Computed values

Calculations on tricarbonyl(trimethylenemethane)ruthenium adsorbed on a full inhibitor layer of butanethiol (bound by BuSH + OH* → C4H9S* + H2O; 5.2 per nm²), less one molecule per cell, on a-InGaZnO4 with an OH site density of 6.9 sites/nm² (1.16 nm² of surface per supercell) with transition-state theory on optB88-vdW//r2SCAN+rVV10 (remark: not checked against measurements; one patch of a glass that a learned potential made; the slab has a lower form; with estimated vibrations) yield a log10 of the molecular desorption rate constant in s⁻¹ at 150 °C of 11.2 and a log10 of the molecular desorption rate constant in s⁻¹ at 250 °C of 12.4. With r2SCAN with spin–orbit coupling, we obtain for TiNiSi-type SnPtLa (r2SCAN-optimized geometry with lattice parameters b < a < c) a specific Sharvin conductance, (001) plane of 0.253 ×10¹⁵ S/m², a specific Sharvin conductance, (100) plane of 0.255 ×10¹⁵ S/m², a specific Sharvin conductance, (010) plane of 0.469 ×10¹⁵ S/m², a specific Sharvin conductance, (110) plane of 0.415 ×10¹⁵ S/m², a specific Sharvin conductance, (101) plane of 0.261 ×10¹⁵ S/m² and a specific Sharvin conductance, (011) plane of 0.431 ×10¹⁵ S/m². With r2SCAN ΔSCF on r2SCAN+rVV10 geometries, we obtain for an F atom (bonded to 2 Hf of the surface) of reacted NF3 (split into NO (with O from the slab, with no bond to the surface) and 3 × F (on Hf)) on clean monoclinic HfO2(-111) surface (surface coverage 0.76 nm⁻²) (remark: its lab check passed, but had no case like this; other products may be lower) a F 1s core ionization energy (relative to the vacuum level of the surface with no adsorbate, calibrated using one experimental peak) of 690.41 eV. Calculations on Zr on the Si site complexed with a missing Si atom in α-quartz SiO2 (charge -1, spin 1/2, about C1 symmetry, nucleus: O with 1 O at 1.32 Å and 1 Si at 1.71 Å, 1.32 Å from the atom with the most spin) with HSE06 yield a ¹⁷O isotropic hyperfine coupling constant of -29.5 MHz, a ¹⁷O dipolar hyperfine coupling T (A∥ = a_iso + 2T) of -56.2 MHz, a ¹⁷O nuclear quadrupole coupling e²Qq/h of -13.6 MHz, an EFG asymmetry (Vxx − Vyy)/Vzz of 0.32, a Voronoi spin population of the atom of 0.300 electrons and a Ns↑ − Ns↓ in the atom's PAW sphere of 0.005 electrons. Calculations on the reaction Si-H + CH3OH → Si-OCH3 + H2 of one molecule with one Si-H bond in a-SiN:H with 20 at.% H (Si44N62H26 model) (local environment of one 1.47 Å bond selected for an energetically low transition state: target Si linked to 1 H and 3 N, outgoing H to 1 Si) with r2SCAN+rVV10 (remark: barely checked against measurements; the glass is a bond-switching model; probably about 0.2 eV too low, to judge by coupled cluster on molecules) yield an energy of the transition state with respect to the separated reactants (free molecule and glass) of 0.98 eV and an Ea (from the molecule's lowest state next to the bond) of 1.91 eV. Calculations on the 180° domain wall parallel to (11-20) in Al0.917Mg0.042Zr0.042N (wurtzite, P6_3mc) (armchair polarity-inversion boundary, single sample of random alloy occupancy over 240 sites) with r2SCAN+rVV10 yield a single-domain lattice constant a of 3.136 angstrom and a unit-cell edge c of a single domain of 4.998 angstrom. With B2GP-PLYP-D3(BJ)//ωB97X-D3(BJ), we obtain for the gas-phase dissociation HfF(NMe2)2 → Hf(NMe2)2 + F (remark: not checked against measurements) a bond dissociation energy at 0 K of 6.72 eV. Calculations on a surface Si atom (bonded to 3 Si, and to P of the adsorbate; 0.5 Å below the adsorbate-free surface's top heavy atom) beside intact adsorbed PCl3 on bare Si(100), with buckled dimers (p(2×2)) (coverage 0.85 per nm²) with r2SCAN+rVV10 (remark: at best metastable, as a reacted form is lower) yield a min. Si-Si bond distance of 2.38 angstrom, a longest Si–Si bond length of 2.40 angstrom and a distance from surface Si to the bonded P atom of the adsorbate of 2.30 angstrom. Calculations on a C atom (in C2H5S; bonded to 2 H, C and S) of the adsorbed product of the step EtSH → SEt* + H* (EtSH dissociates at a bond to H) on uncovered (0001) face of ruthenium (surface coverage 0.99 nm⁻²) with RPBE ΔSCF on r2SCAN+rVV10 geometries (remark: not checked against measurements; the product may have lower forms) yield a core-level C 1s binding-energy shift (relative to C bonded to 2 H, C and S in gaseous EtSH, after adding the adsorbate-free surface's work function) of -1.67 eV. Calculations on the reaction [O]* + MoCl5 → Cl* + [O]MoCl4 at a full inhibitor layer of CF3COOH (bound by CF3COOH → C2OF3* + O* + ½ H2; 3.9 per nm²) on clean (110) facet of Mo (1.54 nm² of surface per supercell) with optB88-vdW//r2SCAN+rVV10 (remark: not checked against measurements) yield an ETS − E(separated reactants) of -0.24 eV, an activation barrier relative to the adsorbed state of 0.58 eV, an energy of the adsorbed products relative to the separated reactants of -0.34 eV and a reaction energy between isolated reactants and isolated products of 0.36 eV. With ωB97M-V//r2SCAN+rVV10, we obtain for the reaction [CH3O3S]* + HfCp(NMe2)3 → NMe2* + [CH3O3S]Hf(C5H5)(NMe2)2 (HfCp(NMe2)3 = (cyclopentadienyl)tris(dimethylamido)hafnium) at a full inhibitor layer of methanesulfonic acid (bound by MeSO3H + NH2* → CH3SO3* + NH3; 3.4 per nm²), less one molecule per cell, on amorphous Si3N4 with 4.3 NH2 and 4.3 NH per nm² (1.16 nm² cell) (remark: not checked against measurements; a higher saddle may lie on the way; an unconfirmed saddle; its edge-sharing tetrahedra may be unusually reactive; one patch of a glass that a learned potential made; the slab has a lower form) an ETS − E(separated reactants) of 2.01 eV and an activation barrier relative to the adsorbed state of 3.13 eV. With rev-vdW-DF2, we obtain for cyclo[CCCH(O)CHCHCH]* → CHCHCHCCCHO* on Rh(211) a carbon–carbon distance in the transition structure (bond being broken) of 2.16 angstrom, a magnitude of the imaginary vibrational wavenumber at the saddle point, slab kept rigid of 423 cm^-1, a net QTAIM charge on the adsorbate in the transition state of -0.80 e and a ZPE correction to the forward barrier of -0.11 eV.